Compound & Space group & System & Functional & Remark & Result \\
\hline
monoclinic Sr$_2$ScSbO$_6$ & - & Co atom occupying a Sc lattice site (Co$_{\mathrm{Sc}}$) & r²SCAN with HSE06 band edges & further charges may be stable & (0/-1) level relative to the valence band maximum 2.28 eV; (0/-1) level's depth below the conduction band minimum 3.42 eV; (-1/-2) level relative to the valence band maximum 4.95 eV; (-1/-2) level's depth below the conduction band minimum 0.75 eV \\
AgInCr$_4$Se$_8$ & F$\bar{4}$3m, #216 & (110) face, terminated by a half layer of Se, with AgInCr$_2$Se$_4$ beneath, from the bulk band edges & hybrid DFT (HSE06) & - & electron affinity (EA) 5.2 eV \\
strontium fluoroapatite & P6$_3$/m, #176 & neutral vacancy on the Sr sublattice (V$_{\mathrm{Sr}}$), 4f (1/3, 2/3, z) with z = -0.0, Sr-rich chemical potentials & DFT (r2SCAN) & - & ΔE$_f$ without atomic relaxation 11.82 eV; change in net magnetic moment 2 μ_B \\
Sc3AlO & Pm-3m & (100) surface, ending in ScAl over Sc2O & DFT (r2SCAN) & - & E$_{vac}$ − E$_F$ 3.2 eV \\
ScRh$_3$Si$_7$ & R$\bar{3}$c, #167 & (10$\bar{1}$1) face, Si-terminated, with RhSi and Si beneath & DFT (r2SCAN) & - & E$_{vac}$ − E$_F$ 4.5 eV \\
InGaZnO4 & P2/m & Ga on Zn's site next to a vacancy of Zn, an ordered alloy & hybrid DFT (HSE06) & the host may rearrange around Ga_Zn–v_Zn(+2); a lower state of Ga_Zn–v_Zn(+2) may be missing & metastable (+2/+1) level relative to the valence band maximum 1.02 eV; metastable (+2/+1) level's depth below the conduction band minimum 1.96 eV \\
CsCl-type caesium bromide & - & Cs diffusion via vacancies, q=-1 & hybrid DFT (HSE06) & not checked against measurements & activation energy for one nearest-neighbor hop (4.33 Å) 0.33 eV \\
skutterudite Co$_2$Ge$_3$S$_3$ & - & (01$\bar{1}$2) face, Ge$_2$S$_2$-terminated, with Co$_2$GeS beneath, from the bulk band edges & DFT (r2SCAN) & - & electron affinity (EA) 4.1 eV \\
MgTi$_2$O$_2$(PO$_4$)$_2$ & P2$_1$/c, #14 & (100) face, terminated by a half layer of Mg, with O beneath, from the bulk band edges & hybrid DFT (HSE06) & - & electron affinity (EA) 4.4 eV \\
barium cadmium tantalate & P$\bar{3}$m1, #164 & (01$\bar{1}$2) face, terminated by a half layer of O, with BaTa beneath, from the bulk band edges & DFT (r2SCAN) & - & ionization energy 5.8 eV \\
LiMg$_2$InSe$_4$ & Pmn2$_1$, #31 & Zn atom occupying an In lattice site (Zn$_{\mathrm{In}}$) & r²SCAN+rVV10 with HSE06 band edges & further charges may be stable & (0/-1) level relative to the valence band maximum 0.91 eV; (0/-1) level's depth below the conduction band minimum 2.20 eV \\
La$_2$AgF$_8$ & C2/m, #12 & (010) face, F-terminated, with La beneath, from the bulk band edges & DFT (r2SCAN) & - & ionization energy 7.1 eV \\
Zr(S$_{1-x}$O$_x$)$_2$ (x = 0.128) & P$\bar{3}$m1, #164 & random alloy & r²SCAN+rVV10 & - & E$_f$ -2.0 eV atom⁻¹ \\
Sc3Rh4Cu & R-3m & (10-11) surface, ending in half a plane of Cu over Rh & DFT (r2SCAN) & - & change in distance of the outermost Cu atoms from the slab midplane on relaxation -0.25 Å \\
hexagonal germanium(IV) oxide & - & vacancy–Si complex (V$_{\mathrm{Ge}}$–Si$_{\mathrm{Ge}}$) & hybrid DFT (HSE06) & Si_Ge–v_Ge(0) has rearranged away from the named sites; the host may rearrange around Si_Ge–v_Ge(0); Si_Ge–v_Ge can rearrange into a lower defect; shallow levels aren't counted & highest thermodynamically stable charge state 0 e \\
La$_3$Y$_2$Mg$_3$ & Immm, #71 & (011) face, terminated by a half layer of Mg, with La and Y beneath & DFT (r2SCAN) & - & E$_{vac}$ − E$_F$ 3.1 eV \\
Hf$_2$TeS$_6$ & C2/m, #12 & vacancy on the Te sublattice (V$_{\mathrm{Te}}$), in the growth limit that most favours this defect & r²SCAN+rVV10 with HSE06 band edges & - & formation energy at the VBM for charge state -4 5.64 eV \\
MgCN2 & P63/mmc & interstitial N, in the growth that favours it most & r²SCAN with HSE06 band edges & - & formation energy at the VBM for charge state +1 4.82 eV; formation energy at the VBM for charge state 0 5.41 eV; formation energy at the VBM for charge state -1 7.87 eV; formation energy at the VBM for charge state -2 11.90 eV; formation energy at the VBM for charge state -3 16.07 eV \\
spinel CuFeCr$_4$S$_8$ & - & (110) face, terminated by a half layer of Cr$_2$S$_4$, with CuFeCr$_2$S$_4$ beneath & DFT (r2SCAN) & - & mean of the two principal surface stresses (tension positive) 0.0 N/m \\
La$_3$CuGeSe$_7$ & P6$_3$, #173 & H interstitial (H$_{\mathrm{i}}$), in the growth limit that most favours this defect & r²SCAN+rVV10 with HSE06 band edges & further charges may be stable & formation energy at the VBM for charge state +1 0.81 eV; formation energy at the VBM for charge state -1 2.89 eV \\
diarsenic triselenide & Pnma, #62 & Se antisite on the As site (Se$_{\mathrm{As}}$), 4c site (0.37, 0.25, 0.96), most favorable growth conditions for this defect & r²SCAN+rVV10 with HSE06 band edges & The perfect crystal gains by a distortion that a defect or a carrier set off in another calculation, so it is probably unstable at 0 K, and these numbers are for the undistorted form & formation energy at the VBM for charge state +1 0.32 eV; formation energy at the VBM for charge state 0 1.21 eV; formation energy at the VBM for charge state -1 1.74 eV \\
Na8Ga2O7 & P21/c & interstitial Ga & hybrid DFT (HSE06) & further charges may be stable & (+3/+1) level relative to the valence band maximum 2.70 eV; (+3/+1) level's depth below the conduction band minimum 1.28 eV; (+1/0) level relative to the valence band maximum 3.90 eV; (+1/0) level's depth below the conduction band minimum 0.07 eV \\
La2GaN3 & C2/c & Zr on La's site, site 8f at 0.24 0.21 0.85 & DD-RSH-CAM & further charges may be stable & (+1/0) level relative to the valence band maximum 2.55 eV; (+1/0) level's depth below the conduction band minimum 0.17 eV \\
Ge$_4$Se$_3$S & P$\bar{1}$, #2 & Hf atom occupying a Ge lattice site (Hf$_{\mathrm{Ge}}$), 2i site at (0.24, 0.62, 0.62) & hybrid DFT (HSE06) & further charges may be stable & (+2/+1) level relative to the valence band maximum 0.81 eV; (+2/+1) level's depth below the conduction band minimum 0.65 eV \\